Simulation summary

We ran r2SCAN+rVV10 on Er2Rb2S6Te (space group No. 12) and found that its b-axis hole effective mass is 0.99 m₀, its hole mass along the a-axis is 1.1 m₀ and its effective mass of holes along c* is 14 m₀.
When La4RuS2Se (space group No. 10) is calculated with r2SCAN+rVV10, the g(E_F) is 0.69 per eV per atom.
We ran r2SCAN on FeNiRhZn (space group No. 216) and found that its unscreened Drude plasma energy is 5.62 eV, its lowest plasmon frequency is 14.64 eV, its solar absorptance of an opaque sample is 39 %, its fraction of daylight transmitted by a 10-nm-thick film is 15 % and its mean imaginary part of the interband dielectric function from 800 to 2500 nm is 19.
When Al7Mg (space group No. 225) is calculated with r2SCAN, the K_0 is 84 GPa.
We ran r2SCAN on AgIn2Sr8 (space group No. 12) and found that its elastic modulus c11 is 27.2 GPa, its elastic modulus c12 is 13.0 GPa, its elastic modulus c13 is 11.5 GPa, its elastic modulus c22 is 38.8 GPa, its elastic modulus c23 is 14.0 GPa and its elastic modulus c33 is 30.2 GPa.
When AsCa2Cl3Yb (space group No. 123) is calculated with r2SCAN+rVV10, the arsenic 4p band centre (filled states only, valence band top at zero) is -2.82 eV, the Cl 3p orbital occupancy per atom is 5.6 and the chlorine 3p band centre (filled states only, valence band top at zero) is -6.19 eV.
We ran r2SCAN+rVV10 on LiPdBr6 (space group C2/m) and found that its mean atomic volume is 32.8 Å3/atom.
When bismuth diselenide (space group No. 12) is calculated with r2SCAN+rVV10, the Bi 6s orbital occupancy per atom is 1.9, the bismuth 6s band centre (filled states only, valence band top at zero) is -10.56 eV, the Bi 6p orbital occupancy per atom is 2.3, the Se 4p orbital occupancy per atom is 4.4 and the selenium 4p band centre (filled states only, valence band top at zero) is -2.70 eV.
We ran r2SCAN on CuTiV2 (space group No. 99) and found that its zz component of the Ti electric-field-gradient tensor in its principal axis system is 1.21 ×10²¹ V/m², its (V_xx − V_yy)/V_zz at the Ti site is 0.00, its Ti NQCC (absolute value) is 7.20 MHz, its maximum titanium nuclear quadrupole resonance (NQR) frequency is 1.54 MHz, its zz component of the Cu electric-field-gradient tensor in its principal axis system is -2.60 ×10²¹ V/m² and its (V_xx − V_yy)/V_zz at the Cu site is 0.00.
We ran r2SCAN on the 193Ir Mössbauer spectrum of MnIr3 (space group C2/m) and found that its mean isomer shift δ with respect to metallic iridium is 0.32 mm/s.
We ran r2SCAN+rVV10 on AgAuBr2 (space group No. 12) and found that its energy above the hull (EAH) is 60 meV per atom, its cohesion energy is 2.72 eV per atom, its ρ is 7.14 g/cm³ and its formation energy E_f calculated with spin–orbit coupling (SOC) is -0.217 eV per atom.
We ran r2SCAN on Fe6RhV (space group No. 123) and found that its zz component of the V electric-field-gradient tensor in its principal axis system is 0.77 ×10²¹ V/m², its (V_xx − V_yy)/V_zz at the V site is 0.00, its V NQCC (absolute value) is 0.965 MHz, its maximum vanadium nuclear quadrupole resonance (NQR) frequency is 0.207 MHz, its zz component of the Rh electric-field-gradient tensor in its principal axis system is -0.71 ×10²¹ V/m² and its (V_xx − V_yy)/V_zz at the Rh site is 0.00.
When C8H7N3S2 (space group No. 19) is calculated with r2SCAN+SOC, the VB spin splitting is 0.00 meV and the spin-splitting energy ΔE (CB) is 0.00 meV.
We ran r2SCAN+SOC on Br2Cl2Rb2Sn (space group No. 139) and found that its VB spin splitting is 0.00 meV, its α (VB spin splitting) is 0.00 eV Å, its spin-splitting energy ΔE (CB) is 0.00 meV and its spin-splitting parameter α of the conduction band is 0.00 eV Å.
When Cu3ZnZr4 (space group No. 123) is calculated with r2SCAN, the average partial charge on zirconium by Bader partitioning is 1.24 e, the average partial charge on copper by Bader partitioning is -1.26 e and the average partial charge on zinc by Bader partitioning is -1.16 e.
We ran r2SCAN on ZrPd8Al2 (space group Immm) and found that its mean atomic volume is 15.5 Å3/atom.